DFT results

According to WC, P-site Bi (Bi_P) in chalcopyrite-type ZnSnP2 (12.5% Bi) has a theoretical HOMO-LUMO gap of 0.188 eV.

At the GGA-PBEsol level, O-site C (C_O) (4-fold site) in MgVO3 [Cmcm] (1 in 18) shows a theoretical HOMO-LUMO gap of 0.121 eV.

According to LDA, a neutral O interstitial in ZrTi4S10 [P-3m1] (45-atom cell) has a theoretical HOMO-LUMO gap of 0.000 eV.

According to HSE, S-site Cl (Cl_S) (next to 2 Hf and 1 Zr) in a sheet of HfZrTiS6 (3.33% Cl) has a theoretical HOMO-LUMO gap of 1.145 eV, a total spin magnetic moment of the cell of 1 Bohr magnetons and a largest on-site spin moment of 0.725 Bohr magnetons.

At the r²SCAN level, Br-site Se (Se_Br) in a sheet of ScBr3 (4.17% Se) shows a theoretical HOMO-LUMO gap of 1.200 eV.

According to HSE06+D3(BJ), Bi2Te [P-3m1] has a theoretical HOMO-LUMO gap of 0.000 eV.

According to TASK, I substituting for S (site 2 of 3) in Ga5Al3Se5S3 [P3m1] (16.7% I) has a theoretical HOMO-LUMO gap of 0.000 eV.

At the LDA level, Si-site P (P_Si) in GeSiC3 [R-3m] (1 in 8) shows a theoretical HOMO-LUMO gap of 0.000 eV.